Computed values

## chlorinated monoclinic HfO2(-111), with 9.2 Cl per nm², reaction Hf(NMe2)* + 3 Cl* → Hf vacancy + HfCl3(NMe2)(g) at a top Hf atom (originally bonded to 4 O and 3 Cl), 1.31 nm² cell
HSE06-D3(BJ)//r2SCAN+rVV10 results
remark: not checked against measurements; includes the strain of a crowded layer; may include a rearrangement of the surface
desorption energy of the etch product: 2.03 eV

## alpha-AlF$_{3}$ (01$\bar{1}$2) slab with one surplus AlF$_{3}$ formula unit on the surface, reaction Al(acac)* + 2 F* → AlF2(acac)(g) at the added Al atom (originally bonded to 5 F), periodic surface cell, 1.92 nm² in area
ωB97M-V//r2SCAN+rVV10 results
remark: not checked against measurements; a state may be metastable
desorption energy of the etch product: 3.03 eV

## fluorinated wurtzite ZnO (10$\bar{1}$0) surface with an F coverage of 11.9 nm⁻², reaction Zn(CO)* + 2 F* → Zn vacancy + ZnF2(CO)(g) at a top Zn atom (originally bonded to 4 F and 1 O), periodic surface cell, 1.34 nm² in area
rev-vdW-DF2//r2SCAN+rVV10 results
remark: not checked against measurements; the surface is metastable, as it has a lower form
desorption energy of the etch product: 2.25 eV

## amorphous AlOF model, reaction Al(CO)* + 3 F* → Al vacancy + AlF3(CO)(g) at a top Al atom (originally bonded to 4 F and 2 O), reconstructed surface, 1.39 nm² cell
r2SCAN+rVV10 results
remark: not checked against measurements; a state may be metastable; one site of one small amorphous model
desorption energy of the etch product: 4.89 eV

## CuCl(110), reaction Cu* + Cl* → Cu vacancy + CuCl(g) at a top Cu atom (originally bonded to 3 Cl), 1.60 nm² cell
rev-vdW-DF2//r2SCAN+rVV10 results
remark: not checked against measurements; the whole slab distorted, so it may not be the real surface
desorption energy of the etch product: 2.69 eV

## clean CoO(100) slab, reaction Co(HCOO)2* + 2 H* (on O) → Co vacancy holding 2 H + Co(HCOO)2(g) at a top Co atom (originally bonded to 5 O), periodic surface cell, 1.42 nm² in area
HSE06-D3(BJ)//r2SCAN+rVV10 results
remark: not checked against measurements; a structure isn't fully relaxed
desorption energy of the etch product: 3.13 eV

## β-ZrF4(-111), reaction ZrCl3* + F* → Zr vacancy + ZrFCl3(g) at a top Zr atom (originally bonded to 6 F), 1.80 nm² cell
r2SCAN+rVV10 results
remark: not checked against measurements; a state may be metastable
desorption energy of the etch product: 2.08 eV

## (110) ZnF$_{2}$, reaction Zn(CH3)* + F* → Zn vacancy + ZnF(CH3)(g) at a top Zn atom (originally bonded to 5 F), periodic surface cell, 1.65 nm² in area
r2SCAN+rVV10 results
remark: not checked against measurements
desorption energy of the etch product: 2.45 eV

## bare bixbyite-type In$_{2}$O$_{3}$(111), reaction In(HCOO)3* + 3 H* (on O) → In vacancy holding 3 H + In(HCOO)3(g) at a top In atom (originally bonded to 5 O), periodic surface cell, 1.78 nm² in area
r2SCAN+rVV10 results
remark: not checked against measurements; a state may be metastable; the last uptake includes an O atom's return to its site
desorption energy of the etch product: 3.91 eV

## (111) BaF$_{2}$, reaction Ba(acac)* + F* → Ba vacancy + BaF(acac)(g) at a top Ba atom (originally bonded to 7 F), periodic surface cell, 1.48 nm² in area
HSE06-D3(BJ)//r2SCAN+rVV10 results
remark: not checked against measurements
desorption energy of the etch product: 5.36 eV

## (0001) LaF$_{3}$, reaction La(OH)* + 2 F* → La vacancy + LaF2(OH)(g) at a top La atom (originally bonded to 9 F), periodic surface cell, 1.33 nm² in area
HSE06-D3(BJ)//r2SCAN+rVV10 results
remark: not checked against measurements
desorption energy of the etch product: 5.97 eV

## fivefold site of ScF$_{3}$(100), reaction Sc(TMEDA)* + 3 F* → Sc vacancy + ScF3(TMEDA)(g) (TMEDA = tetramethylethylenediamine) at a top Sc atom (originally bonded to 5 F), periodic surface cell, 1.62 nm² in area
rev-vdW-DF2//r2SCAN+rVV10 results
remark: not checked against measurements; the vacancy's form may be peculiar to r2SCAN+rVV10
desorption energy of the etch product: 4.69 eV

## fivefold site of GaF$_{3}$(01$\bar{1}$2), reaction Ga(Me2amd)* + 2 F* → Ga vacancy + GaF2(Me2amd)(g) (Me2amd = N,N'-dimethylacetamidinate) at a top Ga atom (originally bonded to 5 F), periodic surface cell, 2.01 nm² in area
rev-vdW-DF2//r2SCAN+rVV10 results
remark: not checked against measurements
desorption energy of the etch product: 4.48 eV

## fluorinated β-Ga$_{2}$O$_{3}$(010) with 11.6 F/nm², reaction GaI2* + F* → Ga vacancy + GaFI2(g) at a top Ga atom (originally bonded to 3 F and 2 O), periodic surface cell, 1.37 nm² in area
rev-vdW-DF2//r2SCAN+rVV10 results
remark: not checked against measurements; a state may be metastable; the surface is metastable, as it has a lower form
desorption energy of the etch product: 3.17 eV

## bare α-Al2O3(0001), reaction AlCl3(CO)* + 3 H* (on O) → Al vacancy holding 3 H + AlCl3(CO)(g) at a top Al atom (originally bonded to 3 O), 1.37 nm² cell
r2SCAN+rVV10 results
remark: not checked against measurements; a state may be metastable
desorption energy of the etch product: 2.82 eV

## (100)-oriented β-ZrF$_{4}$ surface, reaction Zr(CH3)2* + 2 F* → Zr vacancy + ZrF2(CH3)2(g) at a top Zr atom (originally bonded to 6 F), periodic surface cell, 1.54 nm² in area
RPBE//r2SCAN+rVV10 results
remark: not checked against measurements
desorption energy of the etch product: 0.23 eV